Calculated properties

We ran ωB97M-V/SMD//B3LYP-D4 on the first transition state in the aqueous cleavage of the In-O bond of InCl2(H2O)-OIn(OH)2(H2O) (a cluster model of In2O3) by H3PO4 (3 further explicit waters, etchant at 1 mol/L, a path on which the metal first binds the new group; at this point: In-O forms and H transfer) and found that its In-O Wiberg bond order (bond to the leaving group) is 0.43, its intrinsic atomic orbital charge on the central In is 1.32 e, its intrinsic atomic orbital charge on the leaving O is -0.89 e and its In-O Wiberg bond order (forming bond) is 0.07. When the second intermediate in the aqueous cleavage of the In-O bond of In(OH)2(H2O)-OZn(OH)(H2O)2 (a cluster model of an oxide of In, Ga, Zn or Sn, such as IGZO or ITO) by oxalic acid (3 further explicit waters, etchant at 1 mol/L, a path on which the metal first binds the new group; at this point: with the bond whole and a new group other than water on the metal) is calculated with ωB97M-V/SMD//B3LYP-D4, the In-O Wiberg bond order (bond to the leaving group) is 0.42.